Computed values

1. PtWO4 (Cmmm): B3LYP calculated energy gap 0.96 eV
2. Sc2Nb3Mn9Al (C2): DFT-r2SCAN calculated energy gap 0.00 eV
3. NiPdO3 (C2/m): r2SCAN+U calculated energy gap 0.68 eV
4. Hf3GeC2 (P63/mmc): DFT-r2SCAN calculated energy gap 0.00 eV
5. FePtGe2 (Pmc21): DFT-r2SCAN calculated energy gap 0.00 eV
6. ScPdAs (F-43m): DFT-r2SCAN calculated energy gap 0.55 eV
7. Ag2ZnRuO4 (C2/m): DFT-r2SCAN calculated energy gap 0.31 eV
8. Nb2FeC (P63/mmc): DFT-r2SCAN calculated energy gap 0.00 eV
9. BaCr2RuO6 (C2/m): r2SCAN+U calculated energy gap 0.00 eV
10. CaZrSe3 (calcium zirconium selenide) (P21/m): DFT-r2SCAN calculated energy gap 0.81 eV
11. Cm2Zr2O7 (Fd-3m): DFT-HSE06 calculated energy gap 4.08 eV
12. LuAl3O6 (Pca21): DFT-r2SCAN calculated energy gap 5.08 eV
13. K5Ga2O5(NO3) (P-62c): DFT-HSE06 calculated energy gap 2.77 eV
14. AlP3O6N2 (C2): DFT-HSE06 calculated energy gap 6.89 eV
15. Ni2Pd5Sb (I4/mmm): DFT-r2SCAN calculated energy gap 0.00 eV
16. Sr3La3CoPd5As6 (P31m): DFT-r2SCAN calculated energy gap 0.00 eV